## tetragonal barium titanium tin oxide (Ba2TiSnO6) (space group P4/mmm), +5.4% shear strain between [001] and [110]
DFT-HSE06 results
mean distance to the nearest neighbour: 2.152 Å
shortest distance from Sn to its first shell of neighbours: 2.032 Å
longest distance from Sn to its first shell of neighbours: 2.078 Å

## Al4Bi3Sb (space group I4mm)
DFT-r2SCAN results
remark: doubtful: it relaxed to a cell whose proportions differ from the given one's by over 8%
bulk modulus: 18 GPa

## monoclinic LuHOSe (space group P2_1/m)
DFT-HSE06 results
remark: doubtful
hole mass (harmonic mean over directions): 0.723 m_e

## monoclinic Ag3Au3In2 intermetallic (space group C2), +3% biaxial strain in the (001) plane
DFT-r2SCAN results
lattice constant a: 6.173 Å
lattice constant b: 16.90 Å
lattice constant c: 5.752 Å
density: 12.67 g/cm³
mean distance to the nearest neighbour: 2.876 Å
shortest distance from In to its first shell of neighbours: 2.876 Å

## Sr2FeAsO6 (space group I4/m), spins ferromagnetic
DFT-PBEsol results
largest spin moment on one atom: 3.911 μB
Poisson's ratio (Hill average): 0.302
longitudinal speed of sound in a polycrystal: 6.802 km/s
transverse speed of sound in a polycrystal: 3.621 km/s
elastic Debye temperature: 534.9 K

## orthorhombic ordered Ga0.8Al0.2As0.6Sb0.4 (space group Imm2), at 1 GPa
LAK results
remark: doubtful
mean electron effective mass: 0.08 electron masses

## monoclinic Nb4Ir3Pt intermetallic (space group P2/m), at 2.5 GPa
SG4 results
density of states within about 0.2 eV of the Fermi level: 0.786 states/eV per atom

## monoclinic ruthenium rhodium iron phosphide (RuRhFe2P4) (space group Pm)
DFT-PBEsol results
volume: 12 Å³ per atom

## monoclinic Li4Nb4SO7 (space group Cm), +2.25% biaxial strain in the (001) plane, other dimensions held
BEEF-vdW results
remark: doubtful
mean electron effective mass: 2.92 electron masses

## monoclinic C12F8N4O2 (space group C2/m)
r²SCAN+rVV10 results
computed smallest direct gap: 1.355 eV

## hexagonal Pd7AuIn4 intermetallic (space group P-6m2)
AM05 results
remark: doubtful: it includes the strain energy of another functional's geometry
formation energy: -0.5 eV per atom

## monoclinic FeCoPd4Ni10 intermetallic (space group C2/m), -1% uniaxial strain along [010]
DFT-PBEsol results
lattice constant a: 5.548 Å
lattice constant b: 14.84 Å
lattice constant c: 5.119 Å
density: 9.997 g/cm³
mean distance to the nearest neighbour: 2.446 Å
shortest distance from Ni to its first shell of neighbours: 2.415 Å